{"formula": "iridium vacancy diffusion along the Σ3(111)[1-10] STGB in CsCl-structured IrAl", "xc": "r2SCAN", "remark": "not checked against measurements", "segregation energy from the same defect in bulk IrAl (negative if bound) [eV]": 1.22}